DFT results

Crystal, Case, Theory, Remark, Result
fcc Cu(111) / one sheet of graphene / hcp Ru(0001) junction, "bottom to top, 16:16:13 surface-cell match, max strain 1.8%, close-packed rows of each layer rotated 0° then 14° from the layer below, zigzag rows for the sheet", rev-vdW-DF2, the same calculation in r2SCAN missed its lab check; an idealized interface, work of adhesion (between the lower Cu and the graphene) 0.54 J/m²; work of adhesion (between the graphene and the upper Ru) 0.97 J/m²
hcp Ru(0001)/fcc Ir(111) interface, "bottom-up layer order, up to 0.3% applied strain, close-packed rows parallel", r2SCAN meta-GGA, this method missed its lab check; an idealized interface, W_ad (Ir on Ru) 5.50 J m-2
fcc Rh(111) / fcc Ir(111) interface, "the lowest in energy of 3 small samples, listed from the bottom up, strained by up to 0.6%, close-packed rows parallel, with about 50% of the atoms exchanged at random between the two interfacial planes", r2SCAN meta-GGA, "this method missed its lab check; the mixing is imposed, and needn't be stable; it has moments that may be an artifact", "W_adh for Rh (bottom)/Ir (top), incl. unmixing energy 4.92 J m-2"
fcc Cu(111) / Ta-terminated CuAl2-type Ta2Si(110) junction, "bottom-up sequence, lattice matching 4:1 (surface cells), largest strain 0.2%, in-plane rotation of close-packed rows 29° per successive crystal", r2SCAN meta-GGA, this method missed its lab check; an idealized interface; a lower structure may exist, adhesion work of Ta2Si atop Cu 2.75 J m-2